Simulation summary

titanium tin platinum sulfide (Ti$_2$SnPtS$_8$) in P3m1, No. 156 / HSE06 / mean electron mass 0.86 m_e
beryllium manganese sulfide (BeMnS$_2$) in I$\bar{4}$2d, No. 122 / WC / mean electron mass 2.49 m_e
scandium indium aluminum nitride (Sc$_4$In$_2$AlN$_7$) in I4mm, No. 107 / r2SCAN / mean electron mass 0.29 m_e
Rb$_3$SiH$_7$ in P4/mbm, No. 127 / PBEsol / mean electron mass 0.67 m_e
K$_2$Au$_4$AsP in P1, No. 1 / PBEsol / mean electron mass 0.37 m_e
C4Br4S3 in P-1, +1.5% biaxial strain in the (010) plane / HSE06+D3 / mean electron mass 1.95 m_e
C10H10O4Te2 in P-1 / r2SCAN+rVV10 / mean electron mass 1.35 m_e
tin zinc oxide (Sn$_2$ZnO$_3$) in P2$_1$/m, No. 11 / vdW-DF-C09 (remark: doubtful) / mean electron mass 0.86 m_e